Simulation summary

Mo2TaNbAs6 [Cm, #8], at a pressure of 12 GPa | r2SCAN | density of electronic states g(E) within roughly 0.2 eV on either side of the Fermi level 0.372 states/eV per atom
RhNi7 [Fm-3m] | PBEsol+SOC | density of electronic states g(E) within roughly 0.2 eV on either side of the Fermi level 1.739 states/eV per atom | largest atomic spin magnetic moment 0.754 μB | largest absolute orbital contribution to an atom's magnetic moment 0.062 μB
1T-PdS2 [P-3m1, #164] | HSE06+D3(BJ) | density of electronic states g(E) within roughly 0.2 eV on either side of the Fermi level 0.178 states/eV per atom | average band velocity magnitude at EF 3.863 10⁵ m/s
In3GaP4 [R-3m, #166], at a pressure of 6 GPa | PBEsol (remark: doubtful) | density of electronic states g(E) within roughly 0.2 eV on either side of the Fermi level 0.442 states/eV per atom